Computed values

crystal	symmetry	case	theory	remark	result	observed
rhombohedral BaTiO3	R3m	+2% biaxial strain in the (0001) plane	WC	-	calculated VBM–CBM gap 2.3 eV	BaTiO3 (perovskite): band gap 3.2 eV (approximate, undoped)
Zn2Ga3AlO8	R-3m	-0.75% biaxial strain in the (0001) plane	HSE06@PBE	-	calculated VBM–CBM gap 4.7 eV	-
WSe2	-	two-dimensional (2D) nanosheet	GGA-PBEsol	-	calculated VBM–CBM gap 1.6 eV	-
Sr2HfTiO6	#123	uniaxially strained by +0.5% along [100]	r²SCAN	-	E(ε) − E(0) 0.245 meV atom⁻¹; uniaxial tensile stress (negative in compression) 1.375 GPa	-
TaAl	#123	-	PET-OMat-S (machine-learned potential)	without LO-TO splitting	highest optical phonon frequency at Γ 295 1/cm	-
TiSe	Pnma	+2.4% uniaxial strain along [100], other dimensions held	GGA-PBEsol	-	average nearest-neighbour interatomic distance 2.535 angstrom; distance from selenium to the closest atom in its first coordination shell 2.535 angstrom; distance from Se to its farthest first-shell neighbor 2.736 angstrom	-
ScCdInO4	#160	at 7.5 gigapascals	GGA-PBEsol	without LO-TO splitting	highest optical phonon frequency at Γ 623 1/cm	-
Ge4P2BrCl	-	two-dimensional (2D) nanosheet, uniaxially strained in-plane by +6%, normal to a shortest lattice vector	GGA-PBEsol	doubtful	CBM depth below vacuum 4.4 eV	-
ScGaAl2O6	#146	+4.5% biaxial strain in (0001), no Poisson relaxation	GGA-PBE	-	E(ε) − E(0) 56.96 meV atom⁻¹; mean in-plane stress (negative in compression) 19.03 GPa	-
CuCoPtNi	#47	ε_biax = -0.75% in the (100) plane	GGA-PBE	-	net magnetic moment μ 0.7 Bohr magnetons per atom	-
In5AlP5As	#156	-	GFN1-xTB (tight binding)	-	volume 26 Å³/atom	-
W2Mo2S7Se	#156	-	PBE+D3(BJ)	-	volume 18 Å³/atom	-
Fe3Co2Ni	#123	-	revPBE	doubtful: it includes the strain energy of another functional's geometry	ΔHf -0.1 eV atom⁻¹	-
SnGe	Imm2	-0.5% biaxial strain in the (001) plane	GGA-PBE	-	unit-cell parameter a 4.365 angstrom; b-axis lattice constant 13.05 angstrom; unit-cell parameter c 6.247 angstrom; ρ 5.358 g/cc; average nearest-neighbour interatomic distance 2.592 angstrom; distance from tin to the closest atom in its first coordination shell 2.682 angstrom	-
Li6Hf2S7	#15	-	SevenNet-0 (machine-learned potential)	-	B0 45 GPa	-
LiAgCu	#74	-	GGA-PBEsol	-	ΔHf 0.0 eV atom⁻¹	-